Computed values

## clean Rh(111), surface Rh atom (bonded to 9 Rh, and to Ru of the adsorbate; level with the adsorbate-free surface's top heavy atom; one of 3 alike) beside the adsorbed product of the step RuCp2 → Ru(C5H5)* + C5H5*, coverage = 1.01/nm2
r2SCAN ΔSCF on r2SCAN+rVV10 geometries results
remark: its lab check passed, but had no case like this; the product may have lower forms
Rh 3d5/2 binding energy (referenced to the Fermi level, calibrated to one measured line): 307.06 eV
rhodium 3d5/2 core-electron binding energy shift (ΔCEBE) from the same level in the substrate: -0.16 eV
initial-state contribution to the Rh 3d5/2 core-level shift relative to the substrate peak: -0.20 eV
final-state component of the Rh 3d5/2 CLS (referenced to the substrate line): 0.04 eV